[rev-vdW-DF2//r2SCAN+rVV10] amorphous Al₂O₃ with 7.2 OH/nm², reaction O-H* + MoF6 → O-MoF5* + HF at a full inhibitor layer of butylphosphonic acid (bound by BuPO3H2 + OH* → PC4H10O3* + H2O; 5.4 per nm²), 1.11 nm² cell (remark: not checked against measurements; from a constrained structure, not a true saddle; one patch of a glass that a learned potential made; the reference layer relaxed to a lower form; the slab has a lower form): shift of the transition-state energy by the inhibitor (inhibited less uninhibited surface, each at its best site) = 5.49 eV